Computed values

crystal; case; method; remark; electron affinity [eV]
SnCdSe2; sheet; r2SCAN+D3(BJ); doubtful; 3.90
ZrSn3S8; sheet, +2.4% biaxial strain in its plane; PBEsol; -; 6.00
BiSbSe3; nanosheet; r2SCAN+D3(BJ); -; 4.98
Cl4PbSn; nanosheet, +1% uniaxial strain along a shortest lattice vector; HSE06@PBE; -; 4.11